P63/mmc BN(0001) on P63mc CdS(10-10), fit 2 by r2SCAN+rVV10 → ideal work of separation 0.271 J/m2, shortest nearest-neighbor distance across the interface 3.25 Å, dipole-induced potential shift at the interface -0.393 eV
Au (111) deposited on Fe₂B (101) by r2SCAN+rVV10 → ideal work of separation 2.86 J/m2, shortest nearest-neighbor distance across the interface 2.26 Å, Φ(Au) − Φ(Fe₂B) 1.02 eV
PbF₂ (111) deposited on PtS₂ (0001) by r2SCAN+rVV10 → ideal work of separation 0.279 J/m2, shortest nearest-neighbor distance across the interface 3.00 Å, dipole-induced potential shift at the interface 0.176 eV
ZnSe (110) deposited on SrTiO₃ (110) by r2SCAN+rVV10 → ideal work of separation 1.04 J/m2, shortest nearest-neighbor distance across the interface 2.01 Å, dipole-induced potential shift at the interface 1.57 eV